Ni2Cu3Al5 (0 1 0) surface in Cm, slab thickness = 8.0 Å / PBEsol (remark: doubtful) / density of states within about 0.2 eV of the Fermi level 0.441 states/eV per atom
TiGeSb, (100) film, about 7 Å thick, with Bi for the outermost Sb / PBEsol / density of states within about 0.2 eV of the Fermi level 0.789 states/eV per atom
IrNiGe2 (0 1 0) surface in P2_1/m, slab thickness = 5.4 Å / PBE / density of states within about 0.2 eV of the Fermi level 0.482 states/eV per atom
L10 FeNi (1 1 0) surface in P4/mmm, slab thickness = 8.7 Å / PBEsol / density of states within about 0.2 eV of the Fermi level 0.868 states/eV per atom / spin polarisation near the Fermi level -56.37 % / largest spin moment on one atom 2.896 μB
RuCoAl2 in P4/mmm / PBEsol / density of states within about 0.2 eV of the Fermi level 0.597 states/eV per atom / mean Fermi velocity 3.791 10⁵ m/s
alpha-AgF2 in Pbca, nanosheet, 2L / PBE+D3(BJ) / density of states within about 0.2 eV of the Fermi level 0.623 states/eV per atom
TiSi, (010) film, about 13 Å thick / PBE / density of states within about 0.2 eV of the Fermi level 0.678 states/eV per atom
ZrGe in Pnma, (010) surface, 7.9 Å film / PBE / density of states within about 0.2 eV of the Fermi level 0.531 states/eV per atom
PtCu4, (001) film, about 13 Å thick ({110} on the underlying cubic axes), with Au for the outermost Cu / PBEsol / density of states within about 0.2 eV of the Fermi level 0.436 states/eV per atom
FeTi2S4 (0 0 1) surface in C2/m, slab thickness = 5.1 Å / AM05 (remark: doubtful) / density of states within about 0.2 eV of the Fermi level 0.712 states/eV per atom
RuNiGe2 in P2_1 / PBE+rVV10L (remark: doubtful) / density of states within about 0.2 eV of the Fermi level 0.205 states/eV per atom
PdNiSi2 in P21 / r2SCAN / density of states within about 0.2 eV of the Fermi level 0.270 states/eV per atom